First-principles data

Task: estimate the r2SCAN+rVV10 result for the etch step F(g) → F (on its neighbour Si), with none of the surface's bonds parted (the first reaction of F• near the Si-Si dimer bond of (*Si)2(*SiI)SiI) on Si(100)-(2×1), with one I on each dimer atom (1.18 nm² cell) (remark: includes the strain of a crowded layer; its electronic state is in doubt; the etchant has already bound at the start; the saddle covers only a later part of the step; the saddle may be that of another motion).
Answer: ZPE correction to E_TS (referenced to separated reactants) 0.02 eV

Task: estimate the LAK on r2SCAN geometries result for an In atom (bonded to 6 O; to 5 O without the defect; 2.56 Å from the defect) at interstitial H (charge -1; as a hydroxyl; nearest metals In at 2.5 Å, In at 2.6 Å, In at 2.7 Å, Ga at 2.8 Å and Ga at 3.1 Å) in amorphous indium gallium oxide with an atomic In:Ga ratio of 2:1 (remark: such values missed their lab check, which had only other elements; a learned potential made the glass; metals trap two of the electrons, and in HSE06 such forms are almost never as stable as charge +1; includes a lasting rearrangement of the glass; the sign means little, as η is near 1).
Answer: C_Q (e²qQ/h) of ¹¹⁵In -305 MHz

Q: What does r2SCAN give for an O atom (bonded to 3 Ga; 3.69 Å from the defect) at interstitial H (charge +1; as a hydroxyl; nearest metals Ga at 2.3 Å, Ga at 2.5 Å, Ga at 2.5 Å, Ga at 2.9 Å and Zn at 3.0 Å) in amorphous In-Ga-Zn oxide (In:Ga:Zn = 2:3:1) (remark: such values missed their lab check; a learned potential made the glass; includes a lasting rearrangement of the glass)?
A: The ¹⁷O quadrupolar coupling constant C_Q is 5.49 MHz and the electric field gradient asymmetry parameter is 0.35.

Q: What does PBEsol on rescaled r2SCAN geometries give for P trapped at a vacancy of Ta in TaN [P-62m] (the lowest of the inequivalent Ta sites) (remark: not checked against measurements; the small cell strains the interstitial, raising its energy; includes the vacancy's move to another kind of site)?
A: The log₁₀ c_v for 50% P trapping at 100 °C (c_v in vacancies per host atom) is -56.9, the log₁₀ c_v for 50% P trapping at 400 °C (c_v in vacancies per host atom) is -31.5 and the log₁₀ c_v for 50% P trapping at 800 °C (c_v in vacancies per host atom) is -19.8.